DFT results

BiSb3S6, sheet, +0.5% uniaxial strain in its plane, at right angles to a shortest lattice vector | LDA (remark: doubtful) | electron affinity: 3.90 eV
CdBa2GeO5 [Pmm2, no. 25] | SCAN | computed Eg: 0.00 eV
TaCrN2 [P3m1], on the lattice of TaNbN2 | LDA | density of electronic states g(E) within roughly 0.2 eV on either side of the Fermi level: 0.622 states/eV per atom | average band velocity magnitude at EF: 2.822 10⁵ m/s | spin polarisation of the electronic states near the Fermi level: 3.20 % | maximum local spin moment: 2.097 μB
Sn4CuAu3 [Pmma, no. 51] | SevenNet-0 (machine-learned potential) | average volume per atom: 22.8 A^3/atom